Calculations on an In atom (neighbours O at 2.14, 2.16, 2.31 and 2.43 Å; nearest metal Zn at 3.01 Å; 2.47 Å from the defect) with the most spin in its sphere at an O vacancy holding one H (charge 0; as H on metal; the missing O was bonded to 1 In, 1 Ga and 1 Zn; nearest metals Ga at 1.8 Å, Zn at 2.1 Å, In at 2.5 Å, Zn at 2.7 Å and Zn at 3.2 Å) in amorphous InGaZnO4 (a-InGaZnO4) with LAK on r2SCAN geometries (remark: not checked against measurements; a learned potential made the glass; it may ionize in a larger cell; the isotropic part lacks core polarization; this form is never the stable one in HSE06) yield a Fermi contact term for ¹¹⁵In of 5957 MHz, a principal ¹¹⁵In hyperfine coupling constant of least magnitude of 5893 MHz, a ¹¹⁵In HFCC (intermediate-magnitude principal component) of 5895 MHz and a largest-magnitude eigenvalue of the In-115 hyperfine matrix of 6083 MHz.
Calculations on gas-phase CO⁺ formation via e⁻ + W(C6H6)(CO)2 → W(C6H6)(CO) + CO⁺ + 2e⁻ with ωB97M-V//ωB97X-D3(BJ) (remark: not checked against measurements) yield a thermodynamic threshold energy at 0 K of 16.48 eV.
With HSE06 (partly with r2SCAN force constants) + T-matrix and Boltzmann transport, we obtain for C-site H (H_C) in 3C-SiC (F-43m, No. 216) (RTA at 300 K, 1×10²⁰ cm⁻³ defects in the +1 charge state, H displaced on relaxation into an interstitial–vacancy-like pair, without phonon–carrier scattering) (remark: the same calculation in r2SCAN missed its lab check on dopants that give free carriers; the defect's scattering is probably a little low; may not be converged in the phonon mesh; from a small supercell, whose images affect the defect strongly) a frequency below which phonons carry 50% of the heat of 2.0 THz and a phonon mean free path (MFP) at which cumulative κ reaches 50% of the total of 2500 nm.
With B3LYP-D4/C-PCM, we obtain for InCl2(H2O)-AsH2 dissolved in water (bond at the dash intact, prior to any attack) an internuclear distance of the scissile In–As bond to the leaving group of 2.589 Å.
Calculations on a pair of neutral Ni and Ta atoms in vacuum (lowest-energy state found, zero impact parameter, as a function of c.m. collision energy) with scalar-relativistic r2SCAN (remark: not checked against measurements; lacks spin-orbit coupling, which matters here) yield a minimum interatomic separation R_min in a collision at 1 eV of 1.658 Å, a minimum interatomic separation R_min in a collision at 3 eV of 1.588 Å, a minimum interatomic separation R_min in a collision at 10 eV of 1.449 Å, a minimum interatomic separation R_min in a collision at 30 eV of 1.273 Å and a minimum interatomic separation R_min in a collision at 100 eV of 1.052 Å.
Calculations on a pair of neutral He and Tl atoms in vacuum (lowest-lying electronic state obtained) with scalar-relativistic r2SCAN yield an E(next) − E(lowest) for the electron configurations found at R = 0.2 Å of 0.99 eV, an E(next) − E(lowest) for the electron configurations found at R = 0.25 Å of 0.91 eV, an E(next) − E(lowest) for the electron configurations found at R = 0.3 Å of 0.70 eV, an E(next) − E(lowest) for the electron configurations found at R = 0.35 Å of 0.44 eV, an E(next) − E(lowest) for the electron configurations found at R = 0.4 Å of 0.27 eV and an E(next) − E(lowest) for the electron configurations found at R = 0.45 Å of 0.19 eV.
Calculations on a single Mo adatom at a close-packed step on Mo(110) with Zn in every other edge site with r2SCAN+rVV10 (remark: the adatom is metastable, as it's lower once it enters or rearranges the surface; the slab's magnetism may be an artefact; the added element's arrangement is assumed) yield a nearest-neighbour distance to Mo at the foot of the step of 2.37 Å, a Bader charge at the foot of the step of -0.12 e and an absolute value of the Hirshfeld magnetic moment at the step's foot of 0.01 Bohr magnetons.
Calculations on a single Cu adatom on one layer of pseudomorphic Ni on Cu(100) with RPBE (remark: not checked against measurements; the added element's arrangement is assumed) yield an activation energy for adatom hopping along the easiest direction of 0.582 eV and an activation barrier for atomic exchange between the adatom and the surface layer of 0.380 eV.